{"formula": "reaction Ni(dmap)2* → Ni(dmap)* + dmap* on Al/Ni-terminated NiAl(110) precovered with 21.9 Ni per nm²", "case": "1.64 nm² cell, dmap: 1-dimethylamino-2-propoxide", "xc": "r2SCAN+rVV10//rev-vdW-DF2", "remark": "the same calculation in rev-vdW-DF2 missed its lab check on clean surfaces' barriers; may include the slab's own magnetism; the program warned about an electronic state; DFT didn't follow the whole path", "activation energy from the adsorbed reactant [eV]": 0.65, "transition-state energy referenced to the vapour-phase reactant [eV]": -3.01}
{"formula": "CHCHCCHCHC(ads) → CHCHCCHCH(ads) + C(ads) on Rh(100)", "xc": "r2SCAN+rVV10//rev-vdW-DF2", "remark": "the same calculation in rev-vdW-DF2 missed its lab check", "activation energy from the adsorbed reactant [eV]": 0.66}